First-principles data

With HSE06, we obtain for the Te<sub>As</sub>-V<sub>As</sub> associate in zinc blende GaAs [F-43m] (lowest-energy structure on the migration pathway) (remark: a rival form or path lies close; the same calculation in r2SCAN missed its lab check) a defect relaxation volume in charge state -2 at E<sub>F</sub> = E<sub>VBM</sub> of 1.0 Å³ and a V<sub>rel</sub> (q = -2, E<sub>F</sub> = CBM) of -36.5 Å³. With DD-r²SCAN, we obtain for Lu on Hf's site next to Ta on Hf's site in monoclinic HfO2 [P21/c] (in its lowest form at each charge) (remark: not checked against measurements) a defect relaxation volume in charge state -1 at E<sub>F</sub> = E<sub>VBM</sub> of 4.6 Å³ and a V<sub>rel</sub> (q = -1, E<sub>F</sub> = CBM) of 3.3 Å³. Calculations on the Al<sub>Si</sub>-Ti<sub>Hf</sub> associate in hafnon (HfSiO<sub>4</sub>) (most favourable atomic arrangement for each defect charge) with DD-r²SCAN (remark: not checked against measurements) yield an Ω<sub>rel</sub> at q = 0 of -1.4 Å³. With HSE06, we obtain for the Se<sub>P</sub>-H<sub>i</sub> associate in cubic InP [F-43m] (most favourable atomic arrangement for each defect charge) (remark: the pair may not be bound) a defect relaxation volume in charge state +2 at E<sub>F</sub> = E<sub>VBM</sub> of 24.1 Å³, a V<sub>rel</sub> (q = +2, E<sub>F</sub> = CBM) of 52.5 Å³, a biaxial strain coefficient of the defect formation energy ((001) plane, tensile positive), lowest value over all orientations, charge state +2, Fermi energy at the valence-band edge of -101 meV/%, a largest (most positive) strain derivative of the formation energy among defect orientations, (001) biaxial tension, charge state +2, Fermi level at the valence band maximum of -89 meV/%, a strain sensitivity of the defect formation energy under [110] uniaxial tensile stress, signed minimum over orientations (q = +2, Fermi level at VBM) of -62 meV/% and a maximum strain derivative of the defect formation energy over orientations, uniaxial tension along [110], charge state +2, Fermi level at the VBM of -38 meV/%. Calculations on the Al<sub>Sn</sub>-Zn<sub>Sn</sub> associate in rutile SnO<sub>2</sub> [P4<sub>2</sub>/mnm] (most favourable atomic arrangement for each defect charge) with HSE06 (remark: the pair may not be bound; not checked against measurements) yield a defect relaxation volume in charge state -3 at E<sub>F</sub> = E<sub>VBM</sub> of -3.4 Å³, a V<sub>rel</sub> (q = -3, E<sub>F</sub> = CBM) of -29.9 Å³, a linear strain dependence of the formation energy under in-plane biaxial tension on (001), defect charge -3, Fermi level pinned at the valence band edge of 5 meV/% and a formation energy strain slope, uniaxial tension ∥ [100], q = -3, E<sub>F</sub> − E<sub>VBM</sub> = 0 of 1 meV/%. Calculations on Zn on B's site next to a vacancy of B in BN [F-43m] (in the lowest form on its migration path) with PBEsol (remark: the pair may not be bound; not checked against measurements) yield a defect relaxation volume in charge state -4 at E<sub>F</sub> = E<sub>VBM</sub> of 13.9 Å³ and a V<sub>rel</sub> (q = -4, E<sub>F</sub> = CBM) of 12.2 Å³. With r²SCAN, we obtain for Br trapped at a vacancy of N in TaN [P-62m] (Br next to 5 Ta and 6 N) (remark: rough, from a coarse k-mesh) a defect relaxation volume of 15.9 Å³. Calculations on the Sn<sub>C</sub>-C<sub>i</sub> associate in cubic diamond (C) (most favourable atomic arrangement for each defect charge) with r²SCAN (remark: depends on the cell's size; the spin is unsure) yield an Ω<sub>rel</sub> at q = 0 of 27.4 Å³, a (dE_f/dε_∥)_min over orientations, (001) biaxial strain, tension positive, q = 0 of -1573 meV/%, a largest (most positive or least negative) strain derivative of the formation energy among defect orientations, (001) biaxial tension, q = 0 of -988 meV/%, a lowest slope of formation energy vs. tensile strain among defect orientations, uniaxial stress along [110], charge 0 of -852 meV/% and a strain derivative of the defect formation energy for uniaxial stress along [110] (tensile strain positive), charge state 0, maximum over defect orientations of -453 meV/%.